Sr2IrCu3Ga4 in P-4m2, neutral Cu vacancy (4-fold site), 30-atom cell, from the pure elements by BEEF-vdW (remark: doubtful: it includes the strain energy of another functional's geometry) → formation energy E_f 0.42 eV
VMoO5 in P4/n, In substituting for V, 1 in 4 by LDA+U (remark: doubtful) → calculated largest eigenvalue gap in the neighborhood of the Fermi level 1.315 eV [measured: undoped VMoO5 (P4/n): optical gap = 0.9 eV (direct allowed plot, lower of two edges, photoacoustic spectroscopy)]
iron silicide (Fe2Si) in No. 189, (10-10) slab, 22.2-Å-thick slab by DFT (r2SCAN) → magnetization M 1.47 μB/atom
PSe4Y in No. 2, freestanding sheet, layer count 1 by HISS → ionization energy 7.00 eV
AsLiO4Rb2 in No. 36, F replacing O (site 3 of 3), on 1 of 24 sublattice sites by DFT (PBEsol) (remark: doubtful: the cell isn't fully relaxed) → cell spin magnetic moment 1 μB, maximum local spin moment 0.192 μB
Ti3Rh2NiGaAl2 in Amm2, neutral Ni-on-Ti antisite (site 2 of 2), 27-atom cell, from the pure elements by DFT (r2SCAN) → formation energy E_f 1.80 eV
Rh-In compound RhIn2 in No. 225 by optB88-vdW → D(E) averaged from about 0.2 eV below to about 0.2 eV above EF 0.519 states/eV per atom, avg. Fermi velocity vF 8.443 10⁵ m/s
cesium gallium phosphide (Cs3GaP2) in No. 14, Hg replacing Ga (site 1 of 2), on 1 of 8 sublattice sites by hybrid DFT (HSE06) → calculated largest eigenvalue gap in the neighborhood of the Fermi level 1.094 eV, calculated energy gap between occupied and unoccupied states 0.000 eV
MoCr in Pm-3m, (110) surface, 12.7 Å film by DFT (PBEsol) → work function φ 4.72 eV
barium calcium tantalum oxide (BaCaTa2O6) in No. 123, neutral Ta vacancy defect, 40-site supercell, all Δμ = 0 relative to the elemental phases by GAM (remark: doubtful: it includes the strain energy of another functional's geometry) → formation energy E_f -2.62 eV
ScNbRuRh in F-43m, neutral Nb-on-Rh antisite, 32-atom cell, from the pure elements by PET-MAD-S 1.6 (machine-learned potential) → formation energy E_f 1.45 eV
Co-Cu-Al compound CoCuAl in No. 11, (100) slab, 3.8-Å-thick slab by HSE03 → D(E) averaged from about 0.2 eV below to about 0.2 eV above EF 0.433 states/eV per atom, spin polarization ratio near the Fermi energy 2.21 %, maximum local spin moment 1.896 μB